| Compound | Symmetry | System | Functional | Result |
|---|---|---|---|---|
| Mg$_{3}$ZnO$_{4}$ | P2/m, monoclinic | - | r²SCAN | a-axis lattice constant 5.169 Å; unit cell dimension b 2.986 Å; length of lattice vector c 9.901 Å |
| ScN | - | (001) film, about 14 Å thick | PBE | a-axis lattice constant 3.195 Å; average nearest-neighbor distance 2.209 Å; out-of-plane distance between the outermost atoms 11.16 Å |
| YSc2In2N5 | R3m | - | r²SCAN | a-axis lattice constant 3.310 Å; length of lattice vector c 39.75 Å |
| Ti$_{8}$Al$_{4}$CN$_{3}$ | P$\bar{3}$m1, trigonal | substitutional Ga impurity at the Al site (Ga$_{\mathrm{Al}}$) (site 1 of 2), 25% Ga doping | r²SCAN | a-axis lattice constant 3.006 Å; length of lattice vector c 27.07 Å; ⟨d$_{NN}$⟩ (dopant site, 12-fold coordination) 2.899 Å; relative change in volume per atom -0.355 % |
| Pt$_{2}$TiAl$_{6}$ | C2/m, monoclinic | substitutional Zn impurity at the Al site (Zn$_{\mathrm{Al}}$) (4-fold site), 1 of 24 replaced | PBE | a-axis lattice constant 5.786 Å; unit cell dimension b 5.801 Å; length of lattice vector c 10.39 Å; ⟨d$_{NN}$⟩ (dopant site, 4-fold coordination) 2.594 Å; relative change in volume per atom -0.022 % |
| Ge$_{4}$SSe$_{3}$ | Pm, monoclinic | - | rVV10 | a-axis lattice constant 4.507 Å; unit cell dimension b 3.889 Å; length of lattice vector c 11.13 Å; interaxial angle β in the conventional cell 90.45 ° |
| NbSiC$_{2}$ | Pm, monoclinic | substitutional Ta impurity at the Nb site (Ta$_{\mathrm{Nb}}$) (site 1 of 5), 10% Ta doping | r²SCAN | a-axis lattice constant 5.929 Å; unit cell dimension b 3.210 Å; length of lattice vector c 12.62 Å; ⟨d$_{NN}$⟩ (dopant site, 5-fold coordination) 2.150 Å; relative change in volume per atom -0.062 % |
| Ga2NAs | R3m | C substituting for N, 1 in 7 | PBEsol | a-axis lattice constant 3.545 Å; length of lattice vector c 18.24 Å; ⟨d$_{NN}$⟩ (dopant site, 4-fold coordination) 2.045 Å; relative change in volume per atom -0.579 % |
| IrO$_{2}$ | - | slab cut parallel to the (100) plane, approximately 11 Å thick | PBE | a-axis lattice constant 3.180 Å; unit cell dimension b 4.529 Å; average nearest-neighbor distance 1.968 Å; out-of-plane distance between the outermost atoms 11.01 Å |
| MgZnO$_{2}$ | Cm, monoclinic | substitutional La impurity at the Mg site (La$_{\mathrm{Mg}}$) (site 4 of 4), 1 of 8 replaced | r²SCAN | a-axis lattice constant 21.66 Å; unit cell dimension b 3.342 Å; length of lattice vector c 5.697 Å; ⟨d$_{NN}$⟩ (dopant site, 4-fold coordination) 2.261 Å; relative change in volume per atom 5.191 % |
| Na$_{3}$Ag$_{2}$F$_{5}$ | Immm, orthorhombic | substitutional O impurity at the F site (O$_{\mathrm{F}}$) (site 1 of 3), 20% O doping | PBE | a-axis lattice constant 3.426 Å; unit cell dimension b 4.500 Å; length of lattice vector c 17.86 Å; ⟨d$_{NN}$⟩ (dopant site, 6-fold coordination) 2.367 Å; relative change in volume per atom -3.587 % |
| ZnHgSTe | Pmm2, orthorhombic | - | r²SCAN | a-axis lattice constant 4.187 Å; unit cell dimension b 4.284 Å; length of lattice vector c 6.030 Å |